{"formula": "Al11Ti5", "sg": "P4mm, No. 99", "case": "neutral Ti vacancy (site 4 of 5), simulation box of 32 atoms", "xc": "r²SCAN", "average displacement of first-nearest-neighbor atoms away from the defect site [Å]": -0.021, "maximum host-atom displacement [Å]": 0.055}
{"formula": "Cd6S5Se", "sg": "C2, No. 5", "case": "neutral Cd vacancy (site 2 of 3), simulation box of 36 atoms", "xc": "r²SCAN", "average displacement of first-nearest-neighbor atoms away from the defect site [Å]": -0.088, "maximum host-atom displacement [Å]": 0.114}
{"formula": "ordered Ta0.5Nb0.5W3", "sg": "Cmmm, No. 65", "case": "neutral Nb antisite on the Ta site, simulation box of 32 atoms", "xc": "r²SCAN", "average displacement of first-nearest-neighbor atoms away from the defect site [Å]": -0.002, "maximum host-atom displacement [Å]": 0.006}
{"formula": "ordered In0.75Al0.25As0.75Sb0.25", "sg": "Pmm2, No. 25", "case": "neutral Sb vacancy, simulation box of 32 atoms", "xc": "r²SCAN", "average displacement of first-nearest-neighbor atoms away from the defect site [Å]": -0.109, "maximum host-atom displacement [Å]": 0.623}
{"formula": "Si5Ge7N16", "sg": "P1", "case": "neutral N vacancy (site 14 of 16), 28-atom cell", "xc": "r²SCAN", "average displacement of first-nearest-neighbor atoms away from the defect site [Å]": -0.078, "maximum host-atom displacement [Å]": 0.263}
{"formula": "Ti6Al2O", "sg": "Fm-3m", "case": "neutral Al vacancy, 36-atom cell", "xc": "r²SCAN", "average displacement of first-nearest-neighbor atoms away from the defect site [Å]": 0.039, "maximum host-atom displacement [Å]": 0.055}
{"formula": "Zr5HfN6", "sg": "P-6m2, No. 187", "case": "neutral Hf vacancy, simulation box of 48 atoms", "xc": "r²SCAN", "average displacement of first-nearest-neighbor atoms away from the defect site [Å]": 0.116, "maximum host-atom displacement [Å]": 0.117}
{"formula": "PdPt2Ti2", "sg": "P4/mbm, No. 127", "case": "neutral Pd vacancy, simulation box of 30 atoms", "xc": "r²SCAN", "average displacement of first-nearest-neighbor atoms away from the defect site [Å]": 0.032, "maximum host-atom displacement [Å]": 0.075}
{"formula": "Fe2Sr2LiN3", "sg": "C2/c, No. 15", "case": "neutral N vacancy (3-fold site), simulation box of 32 atoms", "xc": "GGA-PBEsol", "average displacement of first-nearest-neighbor atoms away from the defect site [Å]": 0.085, "maximum host-atom displacement [Å]": 0.149}
{"formula": "Ti2NAs", "sg": "R3m", "case": "neutral As vacancy, 28-atom cell", "xc": "r²SCAN", "average displacement of first-nearest-neighbor atoms away from the defect site [Å]": 0.021, "maximum host-atom displacement [Å]": 0.108}
{"formula": "Al3CuNi", "sg": "P3m1, No. 156", "case": "neutral Cu antisite on the Al site (next to 6 Al, 3 Cu and 3 Ni), simulation box of 30 atoms", "xc": "r²SCAN", "average displacement of first-nearest-neighbor atoms away from the defect site [Å]": -0.024, "maximum host-atom displacement [Å]": 0.109}
{"formula": "BiZr2Sc2As", "sg": "I4mm, No. 107", "case": "neutral Zr antisite on the Sc site (9-fold site), simulation box of 30 atoms", "xc": "r²SCAN", "average displacement of first-nearest-neighbor atoms away from the defect site [Å]": 0.002, "maximum host-atom displacement [Å]": 0.044}